Crystal & System & Functional & Remark & Nuclear quadrupole coupling constant C_Q of ⁷¹Ga [MHz] & ηQ \\
\hline
amorphous-phase InGaZnO4 & Ga atom (neighbours O at 1.89, 1.89, 1.92 and 2.01 Å; H at 1.75 Å; nearest metal Ga at 2.95 Å; 1.75 Å from the defect) at interstitial H (charge -1; as H on metal; nearest metals Ga at 1.8 Å, In at 2.0 Å, Zn at 2.3 Å, Ga at 2.9 Å and In at 3.2 Å) & HSE06 on r2SCAN geometries & such values missed their lab check; a learned potential made the glass; usually not the lowest form at this charge; includes a lasting rearrangement of the glass & 16.4 & 0.25 \\